{"formula": "Zr3Rh2CuAl3", "sg": "P-62m, hexagonal", "xc": "r²SCAN", "plasma frequency ωp [eV]": 3.36, "√⟨v_F²⟩ [×10⁵ m/s]": 4.86, "ρ0 × λ [×10⁻¹⁶ Ω m²]": 24.5, "minimum plasma energy ħω_p [eV]": 1.76, "largest principal plasma frequency [eV]": 5.26, "product of resistivity and electron mean free path along the most favourable axis [×10⁻¹⁶ Ω m²]": 11.1}
{"formula": "Nb3Mo2Rh", "sg": "P4/mmm, tetragonal", "xc": "r²SCAN", "plasma frequency ωp [eV]": 4.31, "√⟨v_F²⟩ [×10⁵ m/s]": 4.62, "ρ0 × λ [×10⁻¹⁶ Ω m²]": 13.9, "minimum plasma energy ħω_p [eV]": 3.76, "largest principal plasma frequency [eV]": 4.56, "product of resistivity and electron mean free path along the most favourable axis [×10⁻¹⁶ Ω m²]": 12.4}
{"formula": "Ba2ZnGe3", "sg": "P6_3/mmc, hexagonal", "xc": "r²SCAN", "plasma frequency ωp [eV]": 1.14, "√⟨v_F²⟩ [×10⁵ m/s]": 3.02, "ρ0 × λ [×10⁻¹⁶ Ω m²]": 129, "minimum plasma energy ħω_p [eV]": 0.72, "largest principal plasma frequency [eV]": 1.31, "product of resistivity and electron mean free path along the most favourable axis [×10⁻¹⁶ Ω m²]": 100}
{"formula": "Zr2SnP", "sg": "R3m", "xc": "r²SCAN", "plasma frequency ωp [eV]": 4.20, "√⟨v_F²⟩ [×10⁵ m/s]": 5.63, "ρ0 × λ [×10⁻¹⁶ Ω m²]": 17.3, "minimum plasma energy ħω_p [eV]": 3.45, "largest principal plasma frequency [eV]": 4.53, "product of resistivity and electron mean free path along the most favourable axis [×10⁻¹⁶ Ω m²]": 14.8}
{"formula": "Pd2PtAu", "sg": "R-3m, rhombohedral", "xc": "r²SCAN", "plasma frequency ωp [eV]": 5.95, "√⟨v_F²⟩ [×10⁵ m/s]": 4.27, "ρ0 × λ [×10⁻¹⁶ Ω m²]": 7.54, "minimum plasma energy ħω_p [eV]": 4.92, "largest principal plasma frequency [eV]": 6.40, "product of resistivity and electron mean free path along the most favourable axis [×10⁻¹⁶ Ω m²]": 6.50}
{"formula": "K6Au2HgO", "sg": "C2/m, monoclinic", "xc": "r²SCAN", "plasma frequency ωp [eV]": 1.89, "√⟨v_F²⟩ [×10⁵ m/s]": 3.88, "ρ0 × λ [×10⁻¹⁶ Ω m²]": 55.7, "minimum plasma energy ħω_p [eV]": 1.54, "largest principal plasma frequency [eV]": 2.08, "product of resistivity and electron mean free path along the most favourable axis [×10⁻¹⁶ Ω m²]": 47.3}
{"formula": "Ti4Ta2Nb2W", "sg": "P-1", "xc": "r²SCAN", "plasma frequency ωp [eV]": 4.01, "√⟨v_F²⟩ [×10⁵ m/s]": 2.81, "ρ0 × λ [×10⁻¹⁶ Ω m²]": 9.32, "minimum plasma energy ħω_p [eV]": 3.79, "largest principal plasma frequency [eV]": 4.34, "product of resistivity and electron mean free path along the most favourable axis [×10⁻¹⁶ Ω m²]": 8.05}
{"formula": "BaZnIn3", "sg": "I-4m2, tetragonal", "xc": "r²SCAN", "plasma frequency ωp [eV]": 4.60, "√⟨v_F²⟩ [×10⁵ m/s]": 7.94, "ρ0 × λ [×10⁻¹⁶ Ω m²]": 19.2, "minimum plasma energy ħω_p [eV]": 3.83, "largest principal plasma frequency [eV]": 4.94, "product of resistivity and electron mean free path along the most favourable axis [×10⁻¹⁶ Ω m²]": 17.1}
{"formula": "Ni2SnS3", "sg": "P-3m1, trigonal", "xc": "r²SCAN", "plasma frequency ωp [eV]": 1.90, "√⟨v_F²⟩ [×10⁵ m/s]": 2.95, "ρ0 × λ [×10⁻¹⁶ Ω m²]": 42.5, "minimum plasma energy ħω_p [eV]": 1.78, "largest principal plasma frequency [eV]": 2.14, "product of resistivity and electron mean free path along the most favourable axis [×10⁻¹⁶ Ω m²]": 32.4}
{"formula": "CoPd3Zn4", "sg": "P4/mmm, tetragonal", "xc": "r²SCAN", "plasma frequency ωp [eV]": 4.98, "√⟨v_F²⟩ [×10⁵ m/s]": 7.02, "ρ0 × λ [×10⁻¹⁶ Ω m²]": 15.1, "minimum plasma energy ħω_p [eV]": 3.80, "largest principal plasma frequency [eV]": 5.48, "product of resistivity and electron mean free path along the most favourable axis [×10⁻¹⁶ Ω m²]": 12.3}
{"formula": "CaNiPt", "sg": "Imma, orthorhombic", "xc": "r²SCAN", "plasma frequency ωp [eV]": 3.95, "√⟨v_F²⟩ [×10⁵ m/s]": 3.31, "ρ0 × λ [×10⁻¹⁶ Ω m²]": 11.4, "minimum plasma energy ħω_p [eV]": 3.64, "largest principal plasma frequency [eV]": 4.27, "product of resistivity and electron mean free path along the most favourable axis [×10⁻¹⁶ Ω m²]": 10.3}
{"formula": "LiPd4HgP", "sg": "P4/mmm, tetragonal", "xc": "r²SCAN", "plasma frequency ωp [eV]": 4.10, "√⟨v_F²⟩ [×10⁵ m/s]": 6.61, "ρ0 × λ [×10⁻¹⁶ Ω m²]": 20.8, "minimum plasma energy ħω_p [eV]": 3.81, "largest principal plasma frequency [eV]": 4.61, "product of resistivity and electron mean free path along the most favourable axis [×10⁻¹⁶ Ω m²]": 16.2}
{"formula": "Cr6RuSi", "sg": "Pm-3", "xc": "r²SCAN", "plasma frequency ωp [eV]": 0.84, "√⟨v_F²⟩ [×10⁵ m/s]": 1.55, "ρ0 × λ [×10⁻¹⁶ Ω m²]": 121}
{"formula": "Zr6N5", "sg": "C2/m, monoclinic", "xc": "r²SCAN", "plasma frequency ωp [eV]": 3.74, "√⟨v_F²⟩ [×10⁵ m/s]": 4.38, "ρ0 × λ [×10⁻¹⁶ Ω m²]": 16.7, "minimum plasma energy ħω_p [eV]": 3.21, "largest principal plasma frequency [eV]": 4.01, "product of resistivity and electron mean free path along the most favourable axis [×10⁻¹⁶ Ω m²]": 14.8}
{"formula": "LaMg3Al8", "sg": "P3m1, trigonal", "xc": "r²SCAN", "plasma frequency ωp [eV]": 4.24, "√⟨v_F²⟩ [×10⁵ m/s]": 6.40, "ρ0 × λ [×10⁻¹⁶ Ω m²]": 19.0, "minimum plasma energy ħω_p [eV]": 3.22, "largest principal plasma frequency [eV]": 4.67, "product of resistivity and electron mean free path along the most favourable axis [×10⁻¹⁶ Ω m²]": 16.2}
{"formula": "AgSn2SbTe4", "sg": "P2/m", "xc": "r²SCAN+rVV10", "plasma frequency ωp [eV]": 2.52, "√⟨v_F²⟩ [×10⁵ m/s]": 6.25, "ρ0 × λ [×10⁻¹⁶ Ω m²]": 52.8, "minimum plasma energy ħω_p [eV]": 1.90, "largest principal plasma frequency [eV]": 2.92, "product of resistivity and electron mean free path along the most favourable axis [×10⁻¹⁶ Ω m²]": 43.3}
{"formula": "Sn4SbTe7", "sg": "P-3m1, trigonal", "xc": "r²SCAN+rVV10", "plasma frequency ωp [eV]": 2.53, "√⟨v_F²⟩ [×10⁵ m/s]": 4.27, "ρ0 × λ [×10⁻¹⁶ Ω m²]": 35.0, "minimum plasma energy ħω_p [eV]": 2.08, "largest principal plasma frequency [eV]": 2.73, "product of resistivity and electron mean free path along the most favourable axis [×10⁻¹⁶ Ω m²]": 31.1}
{"formula": "TbPd2Si", "sg": "Pnma, orthorhombic", "xc": "r²SCAN", "plasma frequency ωp [eV]": 2.39, "√⟨v_F²⟩ [×10⁵ m/s]": 3.35, "ρ0 × λ [×10⁻¹⁶ Ω m²]": 31.0, "minimum plasma energy ħω_p [eV]": 1.84, "largest principal plasma frequency [eV]": 2.82, "product of resistivity and electron mean free path along the most favourable axis [×10⁻¹⁶ Ω m²]": 23.0}
{"formula": "Y2IrSi", "sg": "P2_1/m, monoclinic", "xc": "r²SCAN", "plasma frequency ωp [eV]": 3.03, "√⟨v_F²⟩ [×10⁵ m/s]": 3.59, "ρ0 × λ [×10⁻¹⁶ Ω m²]": 20.3, "minimum plasma energy ħω_p [eV]": 2.44, "largest principal plasma frequency [eV]": 3.75, "product of resistivity and electron mean free path along the most favourable axis [×10⁻¹⁶ Ω m²]": 13.7}
{"formula": "Hf2TaRu5B2", "sg": "P4/mbm", "xc": "r²SCAN", "plasma frequency ωp [eV]": 2.70, "√⟨v_F²⟩ [×10⁵ m/s]": 3.57, "ρ0 × λ [×10⁻¹⁶ Ω m²]": 25.7, "minimum plasma energy ħω_p [eV]": 2.64, "largest principal plasma frequency [eV]": 2.82, "product of resistivity and electron mean free path along the most favourable axis [×10⁻¹⁶ Ω m²]": 21.6}
{"formula": "Ni2PdSi4", "sg": "R-3m, rhombohedral", "xc": "r²SCAN", "plasma frequency ωp [eV]": 6.06, "√⟨v_F²⟩ [×10⁵ m/s]": 8.85, "ρ0 × λ [×10⁻¹⁶ Ω m²]": 12.1, "minimum plasma energy ħω_p [eV]": 3.05, "largest principal plasma frequency [eV]": 7.10, "product of resistivity and electron mean free path along the most favourable axis [×10⁻¹⁶ Ω m²]": 8.85}
{"formula": "ScCu2In", "sg": "P6_3/mmc, hexagonal", "xc": "r²SCAN", "plasma frequency ωp [eV]": 4.23, "√⟨v_F²⟩ [×10⁵ m/s]": 4.37, "ρ0 × λ [×10⁻¹⁶ Ω m²]": 13.4, "minimum plasma energy ħω_p [eV]": 3.70, "largest principal plasma frequency [eV]": 4.47, "product of resistivity and electron mean free path along the most favourable axis [×10⁻¹⁶ Ω m²]": 12.4}
{"formula": "Cu2MoBr6", "sg": "C2/m, monoclinic", "xc": "r²SCAN+U+rVV10", "plasma frequency ωp [eV]": 0.74, "√⟨v_F²⟩ [×10⁵ m/s]": 0.95, "ρ0 × λ [×10⁻¹⁶ Ω m²]": 90.5, "minimum plasma energy ħω_p [eV]": 0.62, "largest principal plasma frequency [eV]": 0.91, "product of resistivity and electron mean free path along the most favourable axis [×10⁻¹⁶ Ω m²]": 64.4}
{"formula": "Pd3AuGa", "sg": "P-1", "xc": "r²SCAN", "plasma frequency ωp [eV]": 5.29, "√⟨v_F²⟩ [×10⁵ m/s]": 6.47, "ρ0 × λ [×10⁻¹⁶ Ω m²]": 11.9, "minimum plasma energy ħω_p [eV]": 4.97, "largest principal plasma frequency [eV]": 5.60, "product of resistivity and electron mean free path along the most favourable axis [×10⁻¹⁶ Ω m²]": 11.0}